First-principles data

We ran r2SCAN ΔSCF on r2SCAN+rVV10 geometries on an S atom (in ClHSSb; bonded to H and Sb; accepting an H bond from O) of the adsorbed product of the step O-SbCl2* + H2S → O-SbCl(SH)* + HCl (earlier: SbCl3 binds at O-H and loses Cl as HCl) on α-cristobalite SiO2(101) with 4.9 single silanols per nm² (coverage 0.61 per nm²) (remark: its lab check passed, but had no case like this; the product may have lower forms; less sure, as electrons probably drifted into a level that the hole pulls down) and found that its binding energy E_b of the sulfur 2p3/2 level with respect to the vacuum level of the surface without adsorbates (calibrated to one measured line) is 168.58 eV.